DFT results

According to ωB97M-V/C-PCM//B3LYP-D4, the attack of H₃PO₄(aq) that breaks the Si–N bond of Si(OH)F₂-NHSiH₃ (a cluster representing silicon nitride) (microsolvated by 3 extra waters, 1 mol/L etchant, associative route) (remark: this method missed its lab check; no saddle was found, so a constrained structure stands in for it) has a ΔG‡ for Si-N bond cleavage via TS3 measured from the separated reactants at 25 °C of 30.8 kJ mol⁻¹.

According to DLPNO-CCSD(T)/CBS//B3LYP-D4 plus ωB97M-V/SMD solvation, the rupture of the Si–N linkage of Si(NH₂)₂F–NHSiH₃ (a molecular model of silicon nitride) by HF and H₃O⁺ acting together in water (extra explicit H2O: 3, etchant: 1 mol/L, preassociated, mechanism: associative) (remark: this method missed its lab check; in ωB97M-V/SMD it lies below a neighboring minimum, so is no barrier from that side) has a Gibbs energy ΔG of transition state 3 (hydrogen transfer step) with respect to infinitely separated reactants at 25 °C of -104.3 kJ mol⁻¹.

According to ωB97M-V/SMD//B3LYP-D4, the aqueous cleavage of the Si-Si bond of Si(SiH3)2(OH)-SiH3 (a cluster model of silicon) by HF2⁻ (1 further explicit water, etchant at 1 mol/L, associative path) (remark: this method missed its lab check; in ωB97M-V/SMD it lies below a neighboring minimum, so is no barrier from that side; with so few waters the separated reactants lie too high, so the etchant seems too reactive) has a Gibbs energy ΔG of transition state 3 (hydrogen transfer step) with respect to infinitely separated reactants at 25 °C of 59.9 kJ mol⁻¹.

According to PBE0-D3(BJ)/SMD//B3LYP-D4, the aqueous cleavage of the Si-H bond of SiH(SiH3)2-H (a cluster model of silicon) by OH⁻ with N(CH3)4⁺ (3 further explicit waters, etchant at 1 mol/L, its parts already together, associative path) (remark: this method missed its lab check; in ωB97M-V/SMD it lies below a neighboring minimum, so is no barrier from that side) has a Gibbs energy ΔG of transition state 3 (hydrogen transfer step) with respect to infinitely separated reactants at 25 °C of 45.0 kJ mol⁻¹.

According to r2SCAN-D4/SMD//B3LYP-D4, the aqueous cleavage of the Ga-O bond of Ga(OH)2(H2O)-OIn(OH)2(H2O) (a cluster model of an oxide of In, Ga, Zn or Sn, such as IGZO or ITO) by HF with H3O⁺ (explicit solvation by 3 extra waters, 1 molar etchant in preassociated form, bond from metal to entering group formed first) (remark: this method missed its lab check; in ωB97M-V/SMD it lies below a neighboring minimum, so is no barrier from that side; includes the metal's uptake of water; the metal may hold too few waters; forms with a further bridge, which can be much lower, were left out) has a G(TS3, Ga-O breaking + H transfer) − G(separated reactants) at 25 °C of -75.3 kJ mol⁻¹.

According to LC-ωPBE-D3(BJ)/SMD//B3LYP-D4, the Si(NH₂)F₂-NHSiH₃ + H2O reaction in aqueous solution (Si–N cleavage, silicon nitride cluster model) (pure water, 3 explicit water molecules added, via the associative pathway) (remark: this method missed its lab check; in ωB97M-V/SMD it lies below a neighboring minimum, so is no barrier from that side) has a Gibbs free energy change at 25 °C from the separated reactants to the third transition state (2 H transfers) of 28.3 kJ mol⁻¹.

At the LC-ωPBE-D3(BJ)/SMD//B3LYP-D4 level, Si–Si bond scission in Si(SiH₃)F₂-SiH₃ (Si cluster model) by aqueous F⁻ in the presence of NH₄⁺ (extra explicit H2O: 3, etchant: 1 mol/L, preassociated, mechanism: associative) (remark: this method missed its lab check; in ωB97M-V/SMD it lies below a neighboring minimum, so is no barrier from that side) shows a Gibbs free energy change at 25 °C from the separated reactants to the third transition state (2 H transfers) of 55.4 kJ mol⁻¹.

At the ωB97M-V/C-PCM//B3LYP-D4 level, aqueous-phase silicon–nitrogen bond scission by OH⁻ in silicon oxynitride modeled as the Si(OSiH₃)(NH₂)₂-NHSiH₃ cluster (microsolvated by 3 extra waters, 1 mol/L etchant, associative route) (remark: this method missed its lab check; in ωB97M-V/SMD it lies below a neighboring minimum, so is no barrier from that side) shows a ΔG‡ for Si-N bond cleavage via TS3 measured from the separated reactants at 25 °C of 52.7 kJ mol⁻¹.

According to ωB97M-V/C-PCM//B3LYP-D4, the aqueous cleavage of the Ti-N bond of Ti(OH)3-NHTi(OH)3 (a cluster model of the oxidised surface of a nitride of Ti) by oxalic acid (3 further explicit waters, etchant at 1 mol/L, a path on which the metal first binds the new group) (remark: this method missed its lab check; no saddle was found, so a constrained structure stands in for it; includes the metal's uptake of water; the metal may hold too few waters; forms with a further bridge, which can be much lower, were left out) has a ΔG‡ for Ti-N bond cleavage via TS3 measured from the separated reactants at 25 °C of -19.2 kJ mol⁻¹.

According to LC-ωPBE-D3(BJ)/SMD//B3LYP-D4, the aqueous oxidation of the Ge-Si bond of Ge(OH)2F-SiH3 (a cluster model of SiGe) by H2O2 (3 further explicit waters, etchant at 1 mol/L, multistep oxidation) (remark: this method missed its lab check; in ωB97M-V/SMD it lies below a neighboring minimum, so is no barrier from that side) has a Gibbs energy ΔG of transition state 3 (hydrogen transfer step) with respect to infinitely separated reactants at 25 °C of 2.8 kJ mol⁻¹.

According to LC-ωPBE-D3(BJ)/SMD//B3LYP-D4, aqueous-phase Si–O bond scission by H₃PO₄ + H₃O⁺ in the SiO₂ model cluster Si(OSiH₃)₂(OH)-OSiH₃ (extra explicit H2O: 3, etchant: 1 mol/L, preassociated, mechanism: associative) (remark: this method missed its lab check; in ωB97M-V/SMD it lies below a neighboring minimum, so is no barrier from that side) has a ΔG‡ for Si-O bond cleavage via TS3 measured from the separated reactants at 25 °C of 57.8 kJ mol⁻¹.

At the LC-ωPBE-D3(BJ)/SMD//B3LYP-D4 level, the aqueous cleavage of the Si-Ge bond of Si(OSiH3)3-GeH3 (a cluster model of SiGe under its native oxide) by water (pure water, 3 explicit water molecules added, via the associative pathway) (remark: this method missed its lab check; in ωB97M-V/SMD it lies below a neighboring minimum, so is no barrier from that side) shows a Gibbs energy ΔG of transition state 3 (hydrogen transfer step) with respect to infinitely separated reactants at 25 °C of 59.3 kJ mol⁻¹.